DFT results

BaMoF7 (space group P2_1/m, no. 11) by r2SCAN+U -> theoretical band gap 1.56 eV